Simulation summary

Within rev-vdW-DF2, trigonal Ga$_{3}$B$_{3}$N$_{4}$P$_{2}$ (P3m1, no. 156) (external pressure of 1.5 GPa) is found to have a density of states within about 0.4 eV of the Fermi level of 0.249 states/eV per atom.

trigonal Ga$_{5}$SbSe$_{2}$Te$_{7}$ (P3m1, no. 156) was studied in LDA, where its density of states within about 0.4 eV of the Fermi level equals 0.399 states/eV per atom.

monoclinic Nb$_{3}$AsP$_{2}$ (Cm, no. 8) ((001) plane strained biaxially by +4.5%, remaining dimensions unchanged) was studied in PBE, where its density of states within about 0.4 eV of the Fermi level equals 0.330 states/eV per atom.

rhombohedral cobalt palladium silicide (CoPd$_{3}$Si$_{8}$) (R-3m, no. 166) was studied in LDA, where its density of states within about 0.4 eV of the Fermi level equals 0.276 states/eV per atom.